Compound & Space group & Functional & Mean density of states in a window of roughly ±0.4 eV centred on E$_F$ [states/eV per atom] \\
\hline
orthorhombic ordered Zr$_5$Cu$_2$In$_{0.5}$Ga$_{0.5}$ & #65 & vdW-DF3-opt2 & 0.895 \\